Simulation summary

formula & symmetry & measured & method & result \\
\hline
tetragonal cesium titanium copper arsenide (CsTiCuAs$_2$) & I-4m2, no. 119 & - & PBE & density 5.00 g/cm3; ΔE vs. competing phases -76 meV per atom; cohesive energy (E$_{coh}$) 3.72 eV atom⁻¹ \\
hexagonal CsAuHg intermetallic & P-6m2, no. 187 & - & optB86b-vdW & density 8.46 g/cm3; ΔE vs. competing phases 7 meV per atom; electronic DOS g(E$_F$) 0.27 per eV per atom \\
hexagonal potassium yttrium nickel phosphide (KYNi$_2$P$_2$) & P6$_3$/mmc, no. 194 & - & r²SCAN & density 4.41 g/cm3; cohesive energy (E$_{coh}$) 4.39 eV atom⁻¹; electronic DOS g(E$_F$) 0.512 per eV per atom \\
tetragonal Hg$_2$(CN)Cl & P4mm, no. 99 & - & r2SCAN+rVV10 & density 5.64 g/cm3; ΔE vs. competing phases 460 meV per atom; cohesive energy (E$_{coh}$) 2.91 eV atom⁻¹ \\
orthorhombic Na$_3$BO$_3$ & Pnma, no. 62 & - & r²SCAN & density 2.57 g/cm3; cohesive energy (E$_{coh}$) 4.70 eV atom⁻¹ \\
hexagonal CaCO$_3$ & P6$_3$22, no. 182 & CaCO3 (R-3c): cohesive energy = 5.9062 eV per atom (298.15 K, enthalpy of atomisation at 298 K); CaCO3 (calcite, R-3c): density = 2.713 g/cm³ (X-ray diffraction) & r²SCAN & density 2.68 g/cm3; ΔE vs. competing phases 12 meV per atom; cohesive energy (E$_{coh}$) 6.07 eV atom⁻¹ \\
tetragonal potassium cadmium arsenide (KCdAs) & P4/nmm, no. 129 & - & r2SCAN+rVV10 & density 4.65 g/cm3; ΔE vs. competing phases -116 meV per atom; cohesive energy (E$_{coh}$) 2.33 eV atom⁻¹ \\
orthorhombic mercury zinc bromide (Hg$_2$ZnBr$_6$) & C222, no. 21 & - & r2SCAN+rVV10 & density 5.53 g/cm3; cohesive energy (E$_{coh}$) 2.00 eV atom⁻¹ \\
Sb2As2S5I2 & C2 & - & r2SCAN+rVV10 & density 4.31 g/cm3; ΔE vs. competing phases 35 meV per atom; cohesive energy (E$_{coh}$) 2.98 eV atom⁻¹ \\
sulvanite (Cu$_3$VS$_4$) & - & density = 4 g/cm³ (sulvanite) & r²SCAN & density 3.95 g/cm3; ΔE vs. competing phases -122 meV per atom; cohesive energy (E$_{coh}$) 4.24 eV atom⁻¹ \\
tetragonal BaPdAl$_3$ intermetallic & I4mm, no. 107 & - & PBEsol & density 4.95 g/cm3; electronic DOS g(E$_F$) 0.53 per eV per atom \\
tetragonal lithium tungsten oxide (LiW$_4$O$_8$) & P-4, no. 81 & - & r²SCAN & density 10.62 g/cm3; ΔE vs. competing phases 188 meV per atom; cohesive energy (E$_{coh}$) 6.24 eV atom⁻¹; electronic DOS g(E$_F$) 0.17 per eV per atom \\
tetragonal ScMgZr$_2$ intermetallic & P4/mmm, no. 123 & - & r²SCAN & density 4.54 g/cm3; cohesive energy (E$_{coh}$) 4.22 eV atom⁻¹; electronic DOS g(E$_F$) 1.267 per eV per atom \\
cubic YMgCu$_4$ intermetallic & F-43m, no. 216 & - & r²SCAN & density 6.62 g/cm3; ΔE vs. competing phases -33 meV per atom; cohesive energy (E$_{coh}$) 3.79 eV atom⁻¹; electronic DOS g(E$_F$) 0.39 per eV per atom \\
monoclinic In$_2$TeSeCl$_2$ & Cm, no. 8 & - & optB86b-vdW & density 4.53 g/cm3; ΔE vs. competing phases 56 meV per atom \\
tetragonal CaAl$_4$ intermetallic & I4/mmm, no. 139 & CaAl4 (phase not stated): density = 2.33 g/cm³ (X-ray density) & r²SCAN & density 2.34 g/cm3; ΔE vs. competing phases -10 meV per atom; electronic DOS g(E$_F$) 0.28 per eV per atom \\
rhombohedral SrHf(BO$_3$)$_2$ & R-3, no. 148 & - & r²SCAN & density 5.25 g/cm3; ΔE vs. competing phases -14 meV per atom; cohesive energy (E$_{coh}$) 6.96 eV atom⁻¹ \\
LaPdGe & I41md & - & r²SCAN & density 7.60 g/cm3; ΔE vs. competing phases 7 meV per atom; cohesive energy (E$_{coh}$) 4.98 eV atom⁻¹; electronic DOS g(E$_F$) 0.55 per eV per atom \\
tetragonal platinum zinc phosphide (Pt$_5$ZnP) & P4/mmm, no. 123 & - & r²SCAN & density 16.96 g/cm3; ΔE vs. competing phases -44 meV per atom; cohesive energy (E$_{coh}$) 5.22 eV atom⁻¹; electronic DOS g(E$_F$) 0.40 per eV per atom \\
Li2TaSbO6 & P-1 & - & r²SCAN & density 5.89 g/cm3; ΔE vs. competing phases 39 meV per atom; cohesive energy (E$_{coh}$) 5.43 eV atom⁻¹ \\
Y3Sn5Bi2 & Cmmm & - & r2SCAN+rVV10 & density 7.90 g/cm3; ΔE vs. competing phases 93 meV per atom; cohesive energy (E$_{coh}$) 4.12 eV atom⁻¹; electronic DOS g(E$_F$) 0.42 per eV per atom \\
orthorhombic lithium nickel phosphide (Li$_2$NiP$_2$) & Immm, no. 71 & - & r²SCAN & density 3.20 g/cm3; cohesive energy (E$_{coh}$) 3.50 eV atom⁻¹; electronic DOS g(E$_F$) 0.496 per eV per atom \\
triclinic Ga$_2$SnSiS$_6$ & P1, no. 1 & - & r2SCAN+rVV10 & density 3.45 g/cm3; ΔE vs. competing phases 17 meV per atom; cohesive energy (E$_{coh}$) 4.01 eV atom⁻¹ \\
LaAlSiH & P3m1 & - & r²SCAN & density 4.54 g/cm3; ΔE vs. competing phases 12 meV per atom; cohesive energy (E$_{coh}$) 4.23 eV atom⁻¹; electronic DOS g(E$_F$) 0.44 per eV per atom \\